DFT results

PBE gives tetragonal Ba2BiTaO6 (I4/m, #87) a density of 7.778 g/cm³, a mean distance to the nearest neighbour of 2.208 Å, a lattice constant a of 6.092 Å, a lattice constant c of 8.749 Å and a mean distance from the Ba site to its 8 nearest neighbours of 2.932 Å.

PBE gives cubic mercury telluride (HgTe) (F-43m, #216) a longitudinal speed of sound in a polycrystal of 2.644 km/s, a transverse speed of sound in a polycrystal of 1.325 km/s and an elastic Debye temperature of 133.2 K. As measured, it has a longitudinal speed of sound of 2.76 km/s (298 K) and a Debye temperature of 142.8 K (from elastic constants, limit T to 0 K).